Calculated properties

Crystal, Case, Theory, Remark, Isotropic ⁶⁹Ga hyperfine coupling a [MHz], Axial ⁶⁹Ga hyperfine coupling b (A∥ = a + 2b) [MHz]
wurtzite GaN, "Ca–Si complex (Ca_Ga–Si_Ga), charge +1, spin 1/2, about C1 symmetry, nucleus: Ga with 4 N at 1.92 to 1.96 Å, 1.96 Å from the atom with the most spin", HSE06, the isotropic part lacks core polarization, -98.4, 1.42